gaseous TiMeCl3 (name: trichloro(methyl)titanium) was studied in binary-encounter-Bethe (BEB) theory on G0W0 levels//ωB97X-D3(BJ) (remark: not checked against measurements), where its total electron ionization cross section at 12 eV equals 0.0956 Å², its total electron ionization cross section at 15 eV equals 2.11 Å², its total electron ionization cross section at 20 eV equals 6.31 Å², its total electron ionization cross section at 30 eV equals 11.8 Å², its total electron ionization cross section at 50 eV equals 16.0 Å² and its total electron ionization cross section at 70 eV equals 16.7 Å².

a free-standing (110) film of 6 cation layers cut from rutile (P42/mnm) GeO2 (2×1 cell, bare, doped with 2 Y for Ge and 1 O vacancy per 36 Å² cell, dopants in the second cation layer) was studied in r2SCAN on r2SCAN+rVV10 geometries (remark: the same calculation in r2SCAN+rVV10 missed its lab check), where its Y segregation energy relative to the slab centre (negative if favourable) equals -0.050 eV per Y.